Calculated properties

| compound | space group | system | theory | remark | result |
|---|---|---|---|---|---|
| alpha-Al2O3 | R-3c | N on O's site next to Y on Al's site, charge +1 | r2SCAN | - | Bader charge of O (one atom 3.2 Å from the defect's centre) -1.66 e; Bader charge of O (one atom 3.3 Å from the defect's centre) -1.62 e; Bader charge of O (one atom 3.4 Å from the defect's centre) -1.67 e; Bader charge of Al (one atom 3.7 Å from the defect's centre) 2.51 e; Bader charge of O (one atom 3.9 Å from the defect's centre) -1.67 e; Bader charge of O (mean over 2 atoms 4.1 Å from the defect's centre) -1.68 e |
| clean ZrN(100) surface | - | ordered monolayer of the phosphonic acid C12H27O3P (R-PO(OH)2 → RPO3H* + ½ H2, R = dodecyl), 3.18 molecules per nm², 1 per cell | rev-vdW-DF2 | this kind of calculation missed its lab check; such changes were mostly too negative | change in work function on coating 0.17 eV |
| 4H-SiC | P6_3mc | Cl(C)–H(i), on the hexagonal site of C, net spin 1 μB at charge +1 and 0 μB at charge 0, in a metastable form at charge +1 | r2SCAN | depends on the cell's size | mass-weighted displacement ΔQ between the charge states (+1/0) 0.91 amu^½ Å; largest displacement of an atom between the charge states (+1/0) 0.12 Å |
| gas-phase addition pathway from CrO2Cl2 + HI to CrO(OH)Cl2I | - | - | CCSD(T)//ωB97X-D3(BJ) | not checked against measurements; hybrids probably favor this open-shell state too much | reaction enthalpy at 298 K -0.4 kJ/mol |